Task: estimate the r²SCAN result for Ca₂BN [C2/m].
Answer: formation energy from the elements -0.82 eV per atom

Q: What does r2SCANh give for orthorhombic perovskite ZrCaO₃?
A: The formation energy from the elements is -3.62 eV per atom.
Experiment gives it a formation enthalpy of -1766.9 kJ/mol (perovskite, 298.15 K).

Task: estimate the r²SCAN result for Hg₅Au₆ [P6₃/mcm].
Answer: formation energy from the elements -0.01 eV per atom

Q: What does r²SCAN give for AuPtHf [P4/nmm]?
A: The formation energy from the elements is -0.98 eV per atom.